crystal  symmetry  case  theory  vacuum work function [eV]
MgPt2Al  P4/mmm  (110) surface, 8.2 Å film  DFT (PBEsol)  4.53
ScTeSe  Cmcm  (010) surface, 21.7 Å film  DFT (LDA)  6.32
(010)-oriented Al2Cu surface  P21/m  9.7 Å film  DFT (r2SCAN)  4.36
(101)-oriented Ru2Co3Al5 surface  P4/mmm  11.3 Å film  mTASK  3.36